Simulation summary

WReS4 (P-6m2), at 1 GPa by optB86b-vdW -> electronic density of states near the Fermi level (within about 0.2 eV) 0.542 states/eV per atom, electron spin polarization in an energy window around EF 17.60 %, largest on-site spin moment 0.410 Bohr magnetons
Al1 Zr1 (P4/mmm), uniaxial [001] strain of +0.8% by revTPSS -> electronic density of states near the Fermi level (within about 0.2 eV) 0.741 states/eV per atom, mean Fermi speed 4.924 10⁵ m/s, strain energy Es 0.497 meV per atom, uniaxial stress (tension positive) 0.858 GPa